Computed values

With r²SCAN, we obtain for SnGe3O8 (C2/m) (+2% uniaxial strain along [100]) a distance from Ge to its farthest first-shell neighbor of 1.968 Å and an average transverse strain of -0.649 %.
Calculations on Ge₂TeS₃ (C2) (-0.5% axial strain in the [010] direction) with HSE06 yield a distance from Ge to its farthest first-shell neighbor of 2.239 Å.
With r²SCAN, we obtain for Fe₄Sr₂GeP₃ (Amm2) a distance from Ge to its farthest first-shell neighbor of 2.311 Å.
Calculations on Hf₃GeO (Cmcm) (-2.4% axial strain in the [100] direction) with r²SCAN yield a distance from Ge to its farthest first-shell neighbor of 2.810 Å and an average transverse strain of 0.826 %.